DFT results

[CCSD(T)//PBE0-D3(BJ)] the gas-phase reaction ZnMe(iPr) → ZnMe + iPr (remark: the same calculation in ωB97M-V missed its lab check): DH_298 (bond dissociation enthalpy) = 279.7 kJ/mol
[PBE0-D3(BJ)//ωB97X-D3(BJ)] gaseous SF2Br, name: bromodifluorosulfur (remark: not checked against measurements): vertical ionization energy = 10.48 eV, vertical electron affinity EA_v = 2.41 eV, EA_ad = 3.41 eV, E(neutral) − E(anion) at the anion's equilibrium geometry = 3.83 eV